Computed values

Q: What does the DFT code (rVV10) give for LAU-type SiO2 with 4 NH bridges?
A: The bulk modulus of elasticity is 36.4 GPa, the static dielectric constant (k value) is 3.57 and the calculated density is 1.78 g cm⁻³.

Task: estimate the PBE-D3 result for the LaY[Co(CN)6]2 framework.
Answer: bulk modulus of elasticity 22.9 GPa, binding energy Eb of adsorbed H2 12.4 kJ/mol and largest included sphere diameter 4.05 Å

Task: estimate the DFT code (rVV10) result for LAU-type SiO2 with 4 CH2 bridges.
Answer: bulk modulus of elasticity 29.0 GPa, static dielectric constant (k value) 3.45 and calculated density 1.70 g cm⁻³

Task: estimate the PBE-D3 result for the ZIF built from Zn nodes and linkers having Cl in position 2 and H in positions 4 and 5.
Answer: bulk modulus of elasticity 8.96 GPa, static dielectric constant (k value) 2.08 and calculated density 1.07 g cm⁻³

Task: estimate the DFT code (rVV10) result for CHA-type SiO2 with 4 S bridges.
Answer: bulk modulus of elasticity 22.6 GPa, static dielectric constant (k value) 3.36 and binding energy Eb of adsorbed H2O 49.5 kJ/mol

Q: What does PBE-D4 give for the ZIF built from Be nodes and linkers having Br in position 2 and H in positions 4 and 5?
A: The bulk modulus of elasticity is 16.0 GPa, the static dielectric constant (k value) is 2.34 and the largest included sphere diameter is 8.77 Å.

Q: What does PBE-D4 give for magnesium zeolitic imidazolate framework with the CH3 group in the 2-position and bromine in the 4,5-positions?
A: The bulk modulus of elasticity is 8.46 GPa, the static dielectric constant (k value) is 2.45 and the largest included sphere diameter is 9.60 Å.

Task: estimate the PBE-D4 result for SiO2 of ATO topology with 3 –CF2– bridging units.
Answer: bulk modulus of elasticity 23.9 GPa, static dielectric constant (k value) 3.81 and binding energy Eb of adsorbed H2O 32.1 kJ/mol

Task: estimate the PBE-D4 result for CAN-SiGeO4 with 11 bridging CF2 groups.
Answer: bulk modulus of elasticity 35.2 GPa, static dielectric constant (k value) 3.93 and calculated density 2.53 g cm⁻³

Task: estimate the PBE-D4 result for the InLa[Ir(CN)6]2 framework at an applied strain of +0.5%.
Answer: bulk modulus of elasticity 19.7 GPa, binding energy Eb of adsorbed H2O 65.3 kJ/mol and calculated density 2.51 g cm⁻³

Task: estimate the PBE-D4 result for Cd ZIF with Cl at position 2 and Cl at 4 and 5.
Answer: bulk modulus of elasticity 3.69 GPa, static dielectric constant (k value) 2.40 and largest included sphere diameter 9.54 Å

Q: What does the DFT code (rVV10) give for the ZIF built from Mg nodes and linkers having F in position 2 and H in positions 4 and 5?
A: The bulk modulus of elasticity is 3.74 GPa and the calculated density is 0.747 g cm⁻³.

Q: What does r2SCAN-D4 give for the ZIF built from Be nodes and linkers having Br in position 2 and N in positions 4 and 5?
A: The bulk modulus of elasticity is 17.9 GPa and the largest included sphere diameter is 8.35 Å.

Q: What does PBE-D4 give for Zn ZIF with F at position 2 and Cl at 4 and 5?
A: The bulk modulus of elasticity is 7.07 GPa, the static dielectric constant (k value) is 2.33 and the largest included sphere diameter is 8.29 Å.

Task: estimate the PBE-D4 result for the GaSc[Rh(CN)6]2 framework.
Answer: bulk modulus of elasticity 38.7 GPa, binding energy Eb of adsorbed H2O 30.2 kJ/mol and largest included sphere diameter 3.87 Å